Computed values

crystal, symmetry, system, theory, bulk modulus K [GPa]
CHf₂N₂Nb, P3m1, -, PET-OMat-S (machine-learned potential), 251
Al₃As₂Sb, I4̄m2, -, PET-OMAD-S (machine-learned potential), 60
ClH₃K₄, Pm3̄m, -, PBEsol, 17
AlN₂Y, P3m1, (0001) plane strained biaxially by -1%, PBEsol, 143
C₂Hf₂NNb, I4mm, -, PBEsol, 286
C₂NbTa, P4/nmm, -, PET-OMAD-S (machine-learned potential), 290
CGeMo₂, P6̄m2, -, SevenNet-l3i5 (machine-learned potential), 197
Ta2WN3, P-62m, -, MACE-MPA-0 (machine-learned potential), 352